Relaxed structures from a DFT study of an adatom of Au on free-standing monolayer WSe2 (2H) under 4% biaxial tension

They can include metastable forms and reference structures, such as a clean host or a free molecule. Learned potentials proposed many of the starting structures, and made any amorphous part.

A slab (AuSe72W36, net moment 1 μB), relaxed in HSE06:
109
Lattice="20.5122 0 0 -10.2561 17.7641 0 0 0 19" pbc="T T F"
Se 0 1.979 6.646
Se 3.416 1.977 6.647
Se 6.834 1.977 6.645
Se 10.252 1.977 6.645
Se 13.67 1.978 6.647
Se 17.086 1.979 6.645
Se -1.713 4.936 6.648
Se 1.707 4.938 6.646
Se 5.125 4.938 6.645
Se 8.543 4.938 6.645
Se 11.962 4.938 6.645
Se 15.38 4.939 6.645
Se -3.422 7.898 6.646
Se -0.003 7.898 6.646
Se 3.415 7.898 6.646
Se 6.834 7.898 6.645
Se 10.253 7.898 6.645
Se 13.672 7.898 6.645
Se -5.131 10.859 6.646
Se -1.712 10.859 6.646
Se 1.706 10.859 6.646
Se 5.124 10.858 6.645
Se 8.543 10.858 6.646
Se 11.964 10.858 6.645
Se -6.842 13.82 6.648
Se -3.422 13.819 6.646
Se -0.003 13.819 6.646
Se 3.417 13.82 6.648
Se 6.833 13.816 6.645
Se 10.255 13.816 6.644
Se -8.546 16.781 6.645
Se -5.129 16.78 6.645
Se -1.713 16.78 6.646
Se 1.704 16.78 6.645
Se 5.121 16.782 6.645
Se 8.543 16.781 6.66
W 0.012 0.009 8.265
W 3.419 0.002 8.263
W 6.835 0.003 8.262
W 10.252 0.003 8.262
W 13.667 0.002 8.263
W 17.075 0.011 8.264
W 1.707 2.966 8.264
W 5.126 2.964 8.262
W 8.543 2.964 8.262
W 11.96 2.965 8.262
W 15.379 2.968 8.263
W 18.799 2.961 8.264
W -0.002 5.925 8.263
W 3.416 5.924 8.263
W 6.834 5.925 8.262
W 10.253 5.925 8.262
W 13.671 5.925 8.262
W 17.089 5.925 8.263
W -5.131 8.885 8.263
W -1.712 8.885 8.263
W 1.706 8.885 8.263
W 5.125 8.885 8.262
W 8.543 8.884 8.262
W 11.962 8.885 8.262
W -3.422 11.846 8.263
W -0.003 11.846 8.263
W 3.416 11.845 8.263
W 6.832 11.844 8.263
W 10.255 11.844 8.262
W 13.672 11.845 8.263
W -5.13 14.807 8.263
W -1.713 14.806 8.263
W 1.705 14.807 8.263
W 5.127 14.808 8.264
W 8.545 14.79 8.263
W 11.96 14.807 8.265
Se 0 1.981 9.884
Se 3.418 1.977 9.88
Se 6.835 1.977 9.88
Se 10.252 1.977 9.879
Se 13.669 1.978 9.879
Se 17.085 1.983 9.883
Se -1.713 4.937 9.879
Se 1.707 4.939 9.881
Se 5.125 4.938 9.88
Se 8.543 4.938 9.879
Se 11.961 4.938 9.879
Se 15.379 4.94 9.881
Se -3.422 7.898 9.88
Se -0.003 7.898 9.88
Se 3.416 7.898 9.88
Se 6.834 7.898 9.879
Se 10.253 7.898 9.879
Se 13.671 7.898 9.879
Se -5.131 10.859 9.88
Se -1.712 10.859 9.88
Se 1.706 10.859 9.88
Se 5.124 10.857 9.88
Se 8.544 10.857 9.879
Se 11.963 10.857 9.88
Se -6.841 13.819 9.88
Se -3.422 13.819 9.88
Se -0.003 13.819 9.88
Se 3.416 13.82 9.879
Se 6.833 13.814 9.884
Se 10.255 13.814 9.884
Se -8.544 16.781 9.885
Se -5.129 16.78 9.881
Se -1.713 16.78 9.879
Se 1.703 16.78 9.881
Se 5.117 16.781 9.883
Se 8.55 16.775 9.856
Au 8.889 16.486 12.356

A slab (AuSe72W36, net moment 1 μB), relaxed in HSE06:
109
Lattice="20.5122 0 0 -10.2561 17.7641 0 0 0 19" pbc="T T F"
Se 0.005 1.974 6.69
Se 3.422 1.973 6.69
Se 6.84 1.972 6.688
Se 10.258 1.973 6.688
Se 13.676 1.973 6.69
Se 17.092 1.975 6.689
Se -1.706 4.931 6.691
Se 1.713 4.933 6.689
Se 5.131 4.933 6.688
Se 8.549 4.933 6.688
Se 11.967 4.934 6.688
Se 15.386 4.935 6.688
Se -3.416 7.894 6.689
Se 0.003 7.893 6.689
Se 3.421 7.894 6.689
Se 6.84 7.894 6.688
Se 10.259 7.894 6.688
Se 13.678 7.894 6.689
Se -5.125 10.855 6.689
Se -1.706 10.854 6.69
Se 1.712 10.854 6.689
Se 5.131 10.854 6.689
Se 8.549 10.854 6.69
Se 11.97 10.853 6.688
Se -6.836 13.816 6.692
Se -3.416 13.815 6.689
Se 0.003 13.815 6.689
Se 3.423 13.816 6.691
Se 6.84 13.812 6.69
Se 10.262 13.812 6.689
Se -8.54 16.775 6.689
Se -5.123 16.775 6.688
Se -1.707 16.775 6.689
Se 1.71 16.775 6.688
Se 5.127 16.778 6.689
Se 8.549 16.776 6.704
W 0.017 0.003 8.309
W 6.841 -0.001 8.306
W 10.258 -0.001 8.306
W 17.081 0.007 8.307
W -1.707 2.956 8.308
W 1.713 2.961 8.307
W 5.132 2.96 8.305
W 8.549 2.959 8.305
W 11.966 2.96 8.306
W 15.385 2.963 8.306
W -3.417 5.92 8.306
W 0.004 5.92 8.307
W 3.422 5.92 8.306
W 6.84 5.92 8.305
W 10.259 5.92 8.305
W 13.677 5.92 8.306
W -5.125 8.881 8.306
W -1.706 8.88 8.306
W 1.712 8.881 8.306
W 5.131 8.88 8.306
W 8.549 8.879 8.306
W 11.968 8.88 8.305
W -6.834 11.84 8.307
W -3.416 11.841 8.306
W 0.003 11.841 8.306
W 3.422 11.84 8.307
W 6.839 11.84 8.307
W 10.262 11.839 8.305
W -8.546 14.803 8.311
W -5.124 14.802 8.307
W -1.706 14.801 8.306
W 1.711 14.803 8.306
W 5.133 14.804 8.308
W 8.553 14.787 8.309
W -6.831 17.761 8.305
W 3.417 17.762 8.306
Se 0.006 1.975 9.928
Se 3.424 1.972 9.923
Se 6.84 1.973 9.923
Se 10.258 1.973 9.923
Se 13.675 1.974 9.922
Se 17.091 1.979 9.926
Se -1.707 4.933 9.923
Se 1.713 4.934 9.924
Se 5.131 4.933 9.923
Se 8.549 4.933 9.922
Se 11.967 4.934 9.923
Se 15.385 4.936 9.924
Se -3.416 7.894 9.923
Se 0.003 7.894 9.923
Se 3.422 7.894 9.923
Se 6.84 7.893 9.923
Se 10.259 7.893 9.923
Se 13.677 7.894 9.923
Se -5.125 10.854 9.924
Se -1.706 10.854 9.923
Se 1.712 10.854 9.924
Se 5.13 10.853 9.924
Se 8.551 10.853 9.923
Se 11.969 10.852 9.924
Se -6.834 13.814 9.925
Se -3.415 13.815 9.924
Se 0.003 13.815 9.923
Se 3.422 13.815 9.923
Se 6.839 13.811 9.928
Se 10.261 13.81 9.93
Se -8.539 16.776 9.93
Se -5.123 16.776 9.924
Se -1.707 16.776 9.923
Se 1.709 16.776 9.924
Se 5.123 16.777 9.927
Se 8.566 16.767 9.908
Au 9.333 16.329 12.312

A slab (AuSe72W36, charge -1, net moment 2 μB), relaxed in HSE06:
109
Lattice="20.5122 0 0 -10.2561 17.7641 0 0 0 19" pbc="T T F"
Se 0.009 1.972 6.634
Se 3.426 1.97 6.635
Se 6.843 1.97 6.633
Se 10.262 1.97 6.633
Se 13.681 1.971 6.635
Se 17.096 1.973 6.635
Se -1.703 4.929 6.637
Se 1.716 4.932 6.633
Se 5.134 4.93 6.633
Se 8.553 4.931 6.633
Se 11.971 4.931 6.633
Se 15.39 4.932 6.633
Se -3.413 7.891 6.633
Se 0.006 7.891 6.633
Se 3.425 7.891 6.633
Se 6.843 7.891 6.633
Se 10.262 7.891 6.633
Se 13.682 7.892 6.633
Se -5.122 10.852 6.633
Se -1.703 10.852 6.633
Se 1.715 10.852 6.633
Se 5.133 10.85 6.634
Se 8.554 10.851 6.635
Se 11.973 10.851 6.633
Se -6.832 13.814 6.636
Se -3.413 13.813 6.633
Se 0.006 13.812 6.633
Se 3.427 13.814 6.636
Se 6.842 13.809 6.635
Se 10.264 13.808 6.634
Se -8.537 16.774 6.634
Se -5.12 16.772 6.633
Se -1.703 16.773 6.633
Se 1.713 16.773 6.634
Se 5.13 16.774 6.635
Se 8.553 16.774 6.655
W 1.716 2.96 8.249
W 5.136 2.958 8.247
W 8.553 2.957 8.247
W 11.97 2.958 8.247
W 15.389 2.961 8.249
W -3.414 5.918 8.248
W 0.007 5.919 8.248
W 3.426 5.918 8.247
W 6.843 5.917 8.247
W 10.262 5.918 8.247
W 13.681 5.918 8.247
W -5.121 8.878 8.247
W -1.703 8.878 8.247
W 1.715 8.878 8.247
W 5.134 8.877 8.247
W 8.553 8.876 8.247
W 11.972 8.877 8.247
W -6.831 11.837 8.248
W -3.412 11.839 8.247
W 0.006 11.839 8.247
W 3.424 11.838 8.248
W 6.842 11.836 8.249
W 10.266 11.836 8.248
W -5.12 14.8 8.248
W -1.703 14.799 8.247
W 1.714 14.799 8.248
W -6.828 17.759 8.249
W -3.412 17.761 8.247
W 0.005 17.761 8.247
W 3.421 17.76 8.249
W 0.025 0.006 8.252
W 17.082 0.007 8.253
W -1.703 2.954 8.251
W -8.542 14.801 8.251
W 5.136 14.8 8.251
W 8.554 14.779 8.252
Se 8.556 16.772 9.834
Se 0.011 1.976 9.868
Se 3.428 1.971 9.861
Se 6.844 1.97 9.861
Se 10.261 1.97 9.861
Se 13.679 1.972 9.862
Se 17.095 1.978 9.868
Se -1.703 4.932 9.862
Se 1.717 4.934 9.863
Se 5.135 4.931 9.861
Se 8.553 4.931 9.86
Se 11.971 4.931 9.861
Se 15.389 4.934 9.863
Se -3.413 7.892 9.862
Se 0.006 7.892 9.862
Se 3.425 7.891 9.861
Se 6.843 7.89 9.861
Se 10.262 7.89 9.861
Se 13.681 7.892 9.861
Se 5.133 10.849 9.862
Se 8.554 10.849 9.861
Se 11.974 10.849 9.863
Se -5.121 10.851 9.862
Se -1.703 10.852 9.861
Se 1.715 10.852 9.862
Se -6.83 13.812 9.862
Se -3.412 13.812 9.862
Se 0.006 13.812 9.862
Se 3.424 13.812 9.862
Se 6.84 13.805 9.867
Se 10.267 13.804 9.867
Se -8.532 16.774 9.868
Se -5.119 16.772 9.863
Se -1.703 16.773 9.861
Se 1.712 16.773 9.862
Se 5.125 16.773 9.867
Au 8.693 16.726 12.367

A slab (AuSe72W36, charge +1), relaxed in rev-vdW-DF2:
109
Lattice="20.6193 0 0 -10.3097 17.8569 0 0 0 19" pbc="T T F"
Se 0.016 1.993 6.912
Se 3.444 1.99 6.911
Se 6.875 1.987 6.908
Se 10.307 1.987 6.908
Se 13.739 1.99 6.91
Se 17.167 1.992 6.911
Se -1.718 4.969 6.902
Se 1.727 4.963 6.911
Se 5.158 4.963 6.91
Se 8.591 4.962 6.908
Se 12.024 4.963 6.909
Se 15.456 4.963 6.91
Se -3.438 7.936 6.908
Se 0.002 7.936 6.908
Se 3.44 7.937 6.908
Se 6.875 7.936 6.908
Se 10.308 7.936 6.907
Se 13.743 7.938 6.907
Se -5.156 10.912 6.906
Se -1.718 10.913 6.904
Se 1.72 10.912 6.906
Se 5.156 10.91 6.908
Se 8.591 10.909 6.909
Se 12.027 10.91 6.907
Se -6.874 13.888 6.908
Se -3.437 13.889 6.904
Se 0 13.889 6.904
Se 3.438 13.887 6.908
Se 6.875 13.88 6.91
Se 10.308 13.88 6.911
Se 8.592 16.847 6.909
Se -8.584 16.861 6.904
Se -5.155 16.867 6.909
Se -1.718 16.867 6.906
Se 1.718 16.867 6.908
Se 5.148 16.86 6.903
W 3.435 -0.001 8.547
W 6.875 0.002 8.543
W 10.308 0.002 8.543
W 13.748 -0.001 8.546
W -1.718 2.986 8.534
W 5.162 2.978 8.548
W 8.591 2.979 8.544
W 12.021 2.978 8.547
W -3.435 5.952 8.546
W -0.002 5.952 8.546
W 3.442 5.957 8.547
W 6.875 5.954 8.546
W 10.308 5.954 8.545
W 13.741 5.957 8.547
W -1.718 8.93 8.541
W 1.721 8.929 8.543
W 5.157 8.928 8.544
W 8.591 8.927 8.545
W 12.026 8.928 8.544
W 15.462 8.929 8.543
W -3.437 11.905 8.54
W 0 11.905 8.54
W 3.438 11.902 8.543
W 6.872 11.898 8.547
W 10.311 11.898 8.547
W 13.745 11.902 8.543
W -8.591 14.882 8.546
W -5.154 14.88 8.542
W -1.718 14.881 8.54
W 1.717 14.88 8.541
W 5.155 14.882 8.546
W -10.303 17.851 8.536
W 6.867 17.851 8.535
W 1.742 2.989 8.555
W 15.441 2.989 8.554
W 8.591 14.857 8.553
Se -0.02 1.973 10.156
Se 3.452 1.982 10.183
Se 6.879 1.984 10.182
Se 10.304 1.984 10.181
Se 13.731 1.983 10.182
Se 17.202 1.973 10.156
Se -1.718 4.966 10.18
Se 1.724 4.975 10.183
Se 5.161 4.964 10.184
Se 8.591 4.961 10.182
Se 12.022 4.964 10.183
Se 15.458 4.975 10.182
Se -3.437 7.941 10.178
Se 0 7.941 10.178
Se 3.439 7.942 10.182
Se 6.874 7.937 10.182
Se 10.309 7.936 10.182
Se 13.744 7.942 10.181
Se -5.154 10.913 10.178
Se -1.718 10.914 10.177
Se 1.717 10.914 10.178
Se 5.152 10.909 10.181
Se 8.591 10.907 10.183
Se 12.031 10.909 10.181
Se -6.869 13.886 10.179
Se -3.435 13.888 10.177
Se -0.001 13.888 10.177
Se 3.433 13.886 10.178
Se 6.865 13.877 10.182
Se 10.318 13.877 10.182
Se -8.587 16.862 10.181
Se -5.151 16.863 10.179
Se -1.718 16.863 10.178
Se 1.714 16.863 10.178
Se 5.15 16.862 10.181
Se 8.591 16.885 10.16
Au 18.905 1.042 12.098

A slab (AuSe72W36, net moment 1 μB), relaxed in r2SCAN+rVV10:
109
Lattice="20.5869 0 0 -10.2934 17.8287 0 0 0 19" pbc="T T F"
Se -0.001 1.985 6.793
Se 3.429 1.984 6.794
Se 6.86 1.983 6.793
Se 10.289 1.983 6.793
Se 13.719 1.984 6.794
Se 17.148 1.988 6.791
Se -1.718 4.953 6.798
Se 1.713 4.954 6.796
Se 5.144 4.955 6.794
Se 8.574 4.954 6.794
Se 12.005 4.955 6.794
Se 15.436 4.957 6.794
Se -3.433 7.926 6.796
Se -0.003 7.925 6.797
Se 3.428 7.926 6.796
Se 6.858 7.925 6.794
Se 10.291 7.925 6.794
Se 13.723 7.926 6.795
Se -5.149 10.897 6.797
Se -1.718 10.897 6.797
Se 1.713 10.897 6.797
Se 5.144 10.897 6.796
Se 8.574 10.895 6.794
Se 12.01 10.895 6.793
Se -6.866 13.869 6.799
Se -3.434 13.868 6.797
Se -0.003 13.867 6.796
Se 3.43 13.869 6.798
Se 6.859 13.865 6.794
Se 10.296 13.864 6.792
Se -8.575 16.837 6.792
Se -5.146 16.838 6.793
Se -1.718 16.839 6.795
Se 1.71 16.839 6.794
Se 5.137 16.841 6.791
Se 8.573 16.841 6.806
W 0.013 0.006 8.414
W 3.434 0.001 8.41
W 6.86 0.002 8.414
W 10.29 0.002 8.415
W 13.717 0.001 8.414
W 17.132 0.013 8.408
W 1.712 2.973 8.417
W 5.145 2.974 8.414
W 8.575 2.973 8.414
W 12.004 2.974 8.414
W 15.435 2.978 8.414
W 18.868 2.969 8.417
W -0.002 5.945 8.417
W 3.429 5.944 8.416
W 6.859 5.945 8.415
W 10.29 5.945 8.414
W 13.721 5.945 8.415
W 17.152 5.945 8.416
W -5.149 8.916 8.417
W -1.718 8.915 8.417
W 1.713 8.916 8.417
W 5.144 8.916 8.416
W 8.575 8.915 8.414
W 12.007 8.915 8.415
W -3.434 11.887 8.418
W -0.002 11.887 8.417
W 3.429 11.887 8.417
W 6.859 11.888 8.417
W 10.294 11.883 8.411
W 13.722 11.886 8.418
W 8.579 14.843 8.414
W -5.149 14.859 8.418
W -1.718 14.858 8.417
W 1.712 14.86 8.416
W 5.147 14.861 8.417
W 12.004 14.86 8.422
Se 0 1.982 10.041
Se 3.43 1.982 10.034
Se 6.86 1.983 10.035
Se 10.289 1.983 10.035
Se 13.719 1.984 10.034
Se 17.148 1.988 10.037
Se -1.719 4.952 10.036
Se 1.714 4.954 10.038
Se 5.145 4.954 10.036
Se 8.575 4.954 10.035
Se 12.005 4.955 10.035
Se 15.435 4.956 10.037
Se -3.434 7.925 10.038
Se -0.002 7.925 10.038
Se 3.429 7.925 10.037
Se 6.86 7.925 10.036
Se 10.29 7.925 10.035
Se 13.721 7.925 10.036
Se -5.149 10.896 10.038
Se -1.718 10.897 10.038
Se 1.713 10.897 10.038
Se 5.144 10.896 10.038
Se 8.577 10.895 10.035
Se 12.006 10.895 10.036
Se -6.865 13.868 10.04
Se -3.433 13.868 10.038
Se -0.002 13.869 10.038
Se 3.43 13.869 10.036
Se 6.861 13.867 10.041
Se 10.291 13.865 10.042
Se -8.578 16.841 10.042
Se -5.148 16.841 10.036
Se -1.719 16.84 10.036
Se 1.71 16.84 10.037
Se 5.137 16.842 10.037
Se 8.595 16.829 10.016
Au 9.687 16.206 12.209

A slab (AuSe72W36, net moment 1 μB), relaxed in rev-vdW-DF2:
109
Lattice="20.6193 0 0 -10.3097 17.8569 0 0 0 19" pbc="T T F"
Se -0.005 1.986 6.821
Se 3.433 1.991 6.816
Se 6.869 1.988 6.817
Se 10.304 1.987 6.816
Se 13.74 1.988 6.817
Se 17.176 1.991 6.816
Se -1.723 4.962 6.821
Se 1.712 4.962 6.821
Se 5.149 4.965 6.817
Se 8.586 4.964 6.817
Se 12.023 4.964 6.816
Se 15.46 4.965 6.817
Se -3.441 7.94 6.82
Se -0.005 7.94 6.82
Se 3.431 7.94 6.82
Se 6.866 7.939 6.817
Se 10.304 7.939 6.817
Se 13.743 7.939 6.817
Se -5.161 10.917 6.821
Se -1.723 10.916 6.82
Se 1.713 10.916 6.82
Se 5.15 10.917 6.821
Se 8.583 10.913 6.815
Se 12.026 10.913 6.815
Se -6.879 13.893 6.822
Se -3.443 13.892 6.821
Se -0.005 13.891 6.82
Se 3.433 13.892 6.821
Se 6.869 13.892 6.821
Se 10.305 13.89 6.822
Se -8.595 16.869 6.821
Se -5.156 16.867 6.816
Se -1.722 16.867 6.817
Se 1.712 16.867 6.817
Se 5.146 16.867 6.815
Se 8.585 16.869 6.822
W 3.441 0.009 8.446
W 17.168 0.009 8.446
W 10.304 11.896 8.446
W 6.87 0.003 8.452
W 10.305 0.003 8.453
W 13.739 0.003 8.452
W 20.615 0.003 8.459
W 1.713 2.977 8.456
W 5.151 2.982 8.452
W 8.587 2.98 8.452
W 12.022 2.98 8.452
W 15.458 2.982 8.452
W 18.896 2.977 8.456
W -0.005 5.956 8.456
W 3.432 5.955 8.455
W 6.868 5.955 8.453
W 10.305 5.955 8.452
W 13.741 5.955 8.453
W 17.177 5.955 8.454
W -1.723 8.932 8.456
W 1.713 8.932 8.456
W 5.15 8.931 8.455
W 8.585 8.929 8.452
W 12.024 8.929 8.452
W 15.459 8.931 8.455
W -3.442 11.908 8.456
W -0.005 11.908 8.456
W 3.431 11.908 8.456
W 6.87 11.909 8.456
W 13.739 11.909 8.456
W -5.162 14.885 8.456
W -1.723 14.884 8.455
W 1.713 14.884 8.455
W 5.152 14.885 8.456
W 8.587 14.884 8.459
W 12.022 14.885 8.459
Se -0.005 1.988 10.095
Se 3.435 1.988 10.088
Se 6.869 1.988 10.087
Se 10.305 1.988 10.087
Se 13.74 1.988 10.087
Se 17.174 1.988 10.088
Se -1.724 4.963 10.09
Se 1.714 4.963 10.09
Se 5.151 4.964 10.089
Se 8.587 4.963 10.087
Se 12.022 4.963 10.087
Se 15.458 4.964 10.089
Se -3.442 7.939 10.09
Se -0.005 7.94 10.091
Se 3.432 7.939 10.09
Se 6.868 7.938 10.089
Se 10.305 7.938 10.087
Se 13.741 7.938 10.089
Se -5.161 10.915 10.09
Se -1.723 10.916 10.091
Se 1.713 10.916 10.091
Se 5.15 10.915 10.09
Se 8.587 10.912 10.088
Se 12.022 10.912 10.088
Se -6.878 13.892 10.095
Se -3.442 13.893 10.09
Se -0.005 13.892 10.09
Se 3.431 13.893 10.09
Se 6.868 13.892 10.095
Se 10.304 13.904 10.095
Se -8.606 16.863 10.095
Se -5.158 16.87 10.088
Se -1.722 16.869 10.089
Se 1.712 16.869 10.089
Se 5.147 16.87 10.088
Se 8.597 16.862 10.095
Au 10.295 15.87 12.185

A slab (AuSe72W36, charge -1), relaxed in rev-vdW-DF2:
109
Lattice="20.6193 0 0 -10.3097 17.8569 0 0 0 19" pbc="T T F"
Se 0.014 1.976 6.772
Se 3.422 1.976 6.772
Se 6.872 1.978 6.754
Se 10.309 1.979 6.757
Se 13.746 1.979 6.757
Se 17.184 1.978 6.755
Se 1.718 4.942 6.779
Se -1.713 4.962 6.755
Se 5.149 4.962 6.755
Se 8.589 4.959 6.754
Se 12.028 4.958 6.754
Se 15.467 4.959 6.754
Se -3.432 7.939 6.757
Se 0.004 7.931 6.766
Se 3.433 7.931 6.766
Se 6.869 7.939 6.757
Se 10.307 7.938 6.754
Se 13.748 7.938 6.754
Se -5.151 10.915 6.757
Se -1.716 10.914 6.762
Se 1.718 10.912 6.765
Se 5.152 10.914 6.763
Se 8.587 10.915 6.757
Se 12.028 10.915 6.754
Se -6.868 13.892 6.754
Se -3.439 13.894 6.766
Se -0.001 13.889 6.765
Se 3.437 13.889 6.765
Se 6.876 13.894 6.766
Se 10.305 13.892 6.755
Se -8.591 16.881 6.772
Se -5.171 16.874 6.779
Se -1.725 16.864 6.766
Se 1.718 16.862 6.763
Se 5.161 16.864 6.766
Se 8.607 16.874 6.779
W 0.014 0.007 8.429
W 3.422 0.008 8.43
W 6.87 0.004 8.401
W 13.747 -0.002 8.396
W 17.187 0.004 8.402
W -1.716 2.975 8.375
W 1.718 2.96 8.43
W 5.153 2.975 8.374
W 8.591 2.974 8.388
W 12.028 2.973 8.39
W 15.464 2.974 8.388
W -0.002 5.947 8.401
W 3.438 5.947 8.402
W -3.434 5.953 8.388
W 6.871 5.953 8.388
W 10.309 5.952 8.387
W 13.747 5.952 8.387
W -5.153 8.93 8.39
W -1.716 8.928 8.396
W 1.718 8.928 8.4
W 5.153 8.928 8.396
W 8.589 8.93 8.39
W 12.028 8.929 8.387
W -6.871 11.906 8.388
W -3.435 11.906 8.396
W 0.001 11.905 8.399
W 3.436 11.905 8.399
W 6.872 11.906 8.396
W 10.307 11.906 8.388
W -8.591 14.883 8.375
W -5.16 14.881 8.401
W -1.719 14.881 8.4
W 1.718 14.88 8.399
W 5.155 14.881 8.4
W 8.596 14.882 8.402
W -0.001 17.855 8.396
Se 6.866 1.992 10.028
Se 10.308 1.985 10.027
Se 13.748 1.985 10.027
Se 17.19 1.992 10.028
Se 5.158 4.95 10.028
Se -1.721 4.951 10.028
Se 1.718 4.959 10.049
Se 8.59 4.96 10.02
Se 12.028 4.961 10.022
Se 15.466 4.96 10.02
Se -3.437 7.935 10.027
Se -0.001 7.933 10.033
Se 3.438 7.933 10.033
Se 6.873 7.934 10.027
Se 10.31 7.936 10.022
Se 13.746 7.936 10.022
Se -5.157 10.913 10.027
Se -1.719 10.912 10.031
Se 1.718 10.912 10.034
Se 5.156 10.912 10.031
Se 8.593 10.913 10.027
Se 12.028 10.914 10.02
Se -6.883 13.891 10.028
Se -3.44 13.889 10.033
Se 0 13.889 10.034
Se 3.437 13.889 10.035
Se 6.876 13.889 10.033
Se 10.32 13.891 10.028
Se -5.155 16.865 10.049
Se -1.72 16.867 10.033
Se 1.718 16.866 10.031
Se 5.157 16.867 10.033
Se 8.592 16.865 10.049
Se 0.011 1.978 10.081
Se 3.425 1.977 10.082
Se -8.592 16.878 10.082
Au 1.722 0.989 12.246
